Computed values

Crystal  Symmetry  Case  Theory  Remark  Result  experiment
tetragonal Pb3SnTe4  P4/mmm  +2.4% biaxial strain in (001), no Poisson relaxation  DFT (PBE)  doubtful  E_strain 12.98 meV per atom  -
monoclinic Ni8Ge5Si3  Pm  +3% shear deformation between [100] and [010]  SevenNet-0 (machine-learned potential)  -  E_strain 2.307 meV per atom; σ_shear 1.902 GPa  -
CdMn3Te4  P-3m1  at 1.5 GPa  RPBE  doubtful  DOS within ~0.2 eV of EF 0.173 states/eV per atom; spin polarization near EF 11.95 %  -
monoclinic GeSi2O6  C2  uniaxial strain ∥ [001]: +1.5%  DFT (PBE)  -  E_strain 0.645 meV per atom; stress along the uniaxial loading direction (positive for tension) 1.280 GPa  -
monoclinic SnPbSi  Cm  -  DFT (PBEsol)  -  ρ 6.317 g/cm3; mean NN distance 2.548 angstrom; lattice parameter a 14.67 angstrom; cell length b 4.408 angstrom; unit-cell parameter c 6.360 angstrom; lattice angle β of the conventional cell 115.2 degrees  -
tetragonal YLi2B2C  I4/mmm  -  PET-OMat-S (machine-learned potential)  -  polycrystalline shear modulus in the Voigt-Reuss-Hill approximation 38.08 GPa; polycrystalline Young's modulus (Hill) 98.65 GPa; C11 138.9 GPa; C12 113.6 GPa; C13 12.05 GPa; C33 177.0 GPa  -
fluorite-type CoSi2  -  -  DFT (PBEsol)  -  bulk modulus K 195 GPa  CoSi2 (Fm-3m): bulk modulus 158 GPa (298 K, 660 Å film on Si(100), from fitted C11 and C12, Brillouin scattering)
rhombohedral BiRuO3  R3c  -2.4% (0001) biaxial strain  DFT (PBE)  -  strain along the (0001) plane normal 6.027 %  -